DFT results

Q: What does RPBE ΔSCF on r2SCAN+rVV10 geometries give for a surface Si atom (bonded to 3 Co and 3 Si, and to C of the adsorbate; level with the adsorbate-free surface's top heavy atom) beside reacted AlMe2(OiPr) (split into C4H10AlO (on Co and Si) and CH3 (on Si)) on CoSi2(111) (bare, Si-Co-Si termination) (surface coverage 0.91 nm⁻²) (remark: its lab check passed, but had no case like this; other products may be lower)?
A: The core-level Si 2p3/2 binding energy (from the Fermi level, calibrated to one measured line) is 99.11 eV and the core-level Si 2p3/2 binding-energy shift (relative to the substrate's own line) is -0.38 eV.

Task: estimate the PBEsol ΔSCF on r2SCAN+rVV10 geometries result for a surface Si atom (bonded to H and 3 Si; 0.3 Å below the adsorbate-free surface's top heavy atom) beside reacted EtSH (split into C2H5S (on Si) and H (on Si)) on bare Si(100), with buckled dimers (p(2×2)) (coverage 0.85 per nm²) (remark: its lab check passed, but had no case like this; other products may be lower).
Answer: core-level Si 2p3/2 binding energy (from the vacuum level of the adsorbate-free surface, calibrated to one measured line) 104.37 eV and core-level Si 2p3/2 binding-energy shift (relative to the substrate's own line) 0.03 eV

Task: estimate the PBEsol ΔSCF on r2SCAN+rVV10 geometries result for a Si atom (bonded to 2 Cl, and to O of the surface) of intact adsorbed SiCl2 on α-cristobalite SiO2(101) surface with 4.9 single silanol groups per nm² (surface coverage 0.61 nm⁻²) (remark: its lab check passed, but had no case like this; at best metastable, as a reacted form is lower).
Answer: core-level Si 2p3/2 binding energy (from the vacuum level of the adsorbate-free surface, calibrated to one measured line) 107.80 eV and core-level Si 2p3/2 binding-energy shift (relative to the substrate's own line) -0.61 eV

Q: What does r2SCAN ΔSCF on r2SCAN+rVV10 geometries give for a Si atom (bonded to 3 H, and to 3 Cu of the surface) of intact adsorbed SiH3 on clean Cu(111) surface (surface coverage 1.14 nm⁻²) (remark: its lab check passed, but had no case like this)?
A: The core-level Si 2p3/2 binding energy (from the Fermi level, calibrated to one measured line) is 99.58 eV.

Task: estimate the HSE06 ΔSCF on r2SCAN+rVV10 geometries result for a Si atom (bonded to O and 3 C) of intact adsorbed SiMe3(OEt) on amorphous Al2O3 with 7.2 OH per nm² (coverage 0.90 per nm²) (remark: its lab check passed, but had no case like this; one small patch, and a learned potential made the glass; the surface is metastable, as it has a lower form).
Answer: core-level Si 2p3/2 binding energy (from the vacuum level of the adsorbate-free surface, calibrated to one measured line) 106.81 eV

Q: What does r2SCAN ΔSCF on r2SCAN+rVV10 geometries give for a Si atom (in Cl3Si; bonded to 3 Cl, and to O of the surface) of reacted SiCl4 (split into Cl3Si (on O) and Cl (on Mo)) on Mo(110), with half a layer of O in threefold hollows (2×1) (coverage 0.89 per nm²) (remark: its lab check passed, but had no case like this; other products may be lower)?
A: The core-level Si 2p3/2 binding energy (from the Fermi level, calibrated to one measured line) is 103.42 eV.

Task: estimate the r2SCAN ΔSCF on r2SCAN+rVV10 geometries result for a Si atom (bonded to 4 O) of gaseous tetramethoxysilane (Si(OMe)4) (gas phase, single molecule).
Answer: core-level Si 2p3/2 binding energy (from the vacuum level, calibrated to one measured line) 107.75 eV, core-level Si 2p3/2 binding-energy shift (relative to Si bonded to 4 H in gaseous SiH4) 0.65 eV, initial-state part of the Si 2p3/2 shift (relative to Si bonded to 4 H in gaseous SiH4) 0.71 eV and final-state (screening) part of the Si 2p3/2 shift (relative to Si bonded to 4 H in gaseous SiH4) -0.06 eV

Q: What does HSE06 ΔSCF on r2SCAN+rVV10 geometries give for a Si atom (bonded to N and 3 C) of intact adsorbed SiMe3(NMe2) on bare MgO(100) (coverage 0.71 per nm²) (remark: its lab check passed, but had no case like this)?
A: The core-level Si 2p3/2 binding energy (from the vacuum level of the adsorbate-free surface, calibrated to one measured line) is 105.75 eV.

Task: estimate the r2SCAN ΔSCF on r2SCAN+rVV10 geometries result for a Si atom (in ClH2Si; bonded to 2 H and Cl, and to O of the surface) of reacted SiH2Cl2 (split into ClH2Si (on O) and Cl (on Ga)) on amorphous InGaZnO4 with 6.9 OH per nm² (coverage 0.86 per nm²) (remark: its lab check passed, but had no case like this; one small patch, and a learned potential made the glass; the surface is metastable, as it has a lower form; other products may be lower).
Answer: core-level Si 2p3/2 binding energy (from the vacuum level of the adsorbate-free surface, calibrated to one measured line) 106.78 eV

Task: estimate the r2SCAN ΔSCF on r2SCAN+rVV10 geometries result for a surface Si atom (bonded to 4 Ni and Si, and to Mo of the adsorbate; level with the adsorbate-free surface's top heavy atom) beside intact adsorbed MoCl5 on bare, unpassivated NiSi(010) (space group No. 62, Pnma setting, b shortest) (surface coverage 0.89 nm⁻²) (remark: its lab check passed, but had no case like this; the thin slab distorts; the surface is metastable, as it has a lower form; partly dissociated, with a bond stretched by over 18%; at best metastable, as a reacted form is lower).
Answer: core-level Si 2p3/2 binding energy (from the Fermi level, calibrated to one measured line) 99.02 eV, core-level Si 2p3/2 binding-energy shift (relative to the substrate's own line) -0.54 eV, initial-state part of the Si 2p3/2 shift (relative to the substrate's own line) -0.49 eV and final-state (screening) part of the Si 2p3/2 shift (relative to the substrate's own line) -0.05 eV

Task: estimate the HSE06 ΔSCF on r2SCAN+rVV10 geometries result for a surface Si atom (bonded to 3 C, and to O of the adsorbate; 0.1 Å below the adsorbate-free surface's top heavy atom) beside reacted RuO4 (split into ORu (on C and Si) and 3 × OH (with H from the slab, on Si)) on 4H-SiC(0001), with one H on each top Si atom (coverage 1.02 per nm²) (remark: its lab check passed, but had no case like this; other products may be lower).
Answer: core-level Si 2p3/2 binding energy (from the vacuum level of the adsorbate-free surface, calibrated to one measured line) 106.24 eV and core-level Si 2p3/2 binding-energy shift (relative to the substrate's own line) 0.59 eV

Task: estimate the PBEsol ΔSCF on r2SCAN+rVV10 geometries result for a Si atom (bonded to 2 C and 2 N, and to N of the surface) of intact adsorbed SiMe2(NMe2)2 on bare cubic TaN(100), distorted (coverage 0.65 per nm²) (remark: its lab check passed, but had no case like this; the thin slab distorts; the surface is metastable, as it has a lower form; partly dissociated, with a bond stretched by over 18%; the slab is probably too thin, so it may be 0.4 eV off).
Answer: core-level Si 2p3/2 binding energy (from the Fermi level, calibrated to one measured line) 101.63 eV

Task: estimate the PBEsol ΔSCF on r2SCAN+rVV10 geometries result for a Si atom (in SiH3; bonded to 3 H, and to O of the surface) of reacted SiH4 (split into SiH3 (on Hf and O) and H (on Hf)) on clean (001)-oriented monoclinic HfO2 surface (surface coverage 0.95 nm⁻²) (remark: its lab check passed, but had no case like this; the surface is metastable, as it has a lower form; other products may be lower).
Answer: core-level Si 2p3/2 binding energy (from the vacuum level of the adsorbate-free surface, calibrated to one measured line) 107.42 eV

Task: estimate the PBEsol ΔSCF on r2SCAN+rVV10 geometries result for a Si atom (in H4NSi3; bonded to H and N, and to 2 Ir of the surface) of reacted trisilylamine (split into H4NSi3 (on Ir and O) and 5 × H (on Ir)) on Ir(111) surface with a 1/4 ML (2×2) oxygen overlayer in fcc hollow sites (surface coverage 0.98 nm⁻²) (remark: its lab check passed, but had no case like this; other products may be lower).
Answer: core-level Si 2p3/2 binding energy (from the Fermi level, calibrated to one measured line) 100.54 eV

Q: What does r2SCAN ΔSCF on r2SCAN+rVV10 geometries give for a Si atom (bonded to N and 3 C; one of 2 alike) of intact adsorbed SiMe3(NHSiMe3) on clean C54-TiSi2(001) slab (surface coverage 0.64 nm⁻²) (remark: its lab check passed, but had no case like this; the thin slab distorts; the surface is metastable, as it has a lower form; a bond of the surface opens; the hole is probably overscreened in this small cell)?
A: The core-level Si 2p3/2 binding energy (from the Fermi level, calibrated to one measured line) is 101.70 eV, the core-level Si 2p3/2 binding-energy shift (relative to the substrate's own line) is 2.73 eV and the final-state (screening) part of the Si 2p3/2 shift (relative to the substrate's own line) is 2.10 eV.

Task: estimate the HSE06 ΔSCF on r2SCAN+rVV10 geometries result for a surface Si atom (bonded to 3 N, and to C of the adsorbate; 0.2 Å below the adsorbate-free surface's top heavy atom; one of 2 alike) beside reacted ZnEt2 (split into C2H5Zn (on N and Si) and C2H5 (on Si)) on bare (0001) face of beta-Si3N4 (surface coverage 0.67 nm⁻²) (remark: its lab check passed, but had no case like this; the surface is metastable, as it has a lower form; other products may be lower).
Answer: core-level Si 2p3/2 binding energy (from the vacuum level of the adsorbate-free surface, calibrated to one measured line) 106.11 eV and core-level Si 2p3/2 binding-energy shift (relative to the substrate's own line) -0.70 eV

Q: What does PBEsol ΔSCF on r2SCAN+rVV10 geometries give for a Si atom (in C2H6Si; bonded to 2 C, and to 3 Co of the surface) of reacted SiMe3Cl (split into C2H6Si (on Co), CH3 (on Co) and Cl (on Co)) on clean Co(0001) surface (surface coverage 1.19 nm⁻²) (remark: its lab check passed, but had no case like this; other products may be lower)?
A: The core-level Si 2p3/2 binding energy (from the Fermi level, calibrated to one measured line) is 99.35 eV.

Q: What does HSE06 ΔSCF on r2SCAN+rVV10 geometries give for a surface Si atom (bonded to 2 Si and Ge, and to O of the adsorbate; 1.3 Å below the adsorbate-free surface's top heavy atom) beside adsorbed atomic O on H-terminated Si0.5Ge0.5(100)-(2×1) (one H per dimer atom) (surface coverage 0.82 nm⁻²) (remark: one random arrangement of the alloy; a bond of the surface opens)?
A: The core-level Si 2p3/2 binding energy (from the vacuum level of the adsorbate-free surface, calibrated to one measured line) is 104.83 eV and the core-level Si 2p3/2 binding-energy shift (relative to the substrate's own line) is 0.83 eV.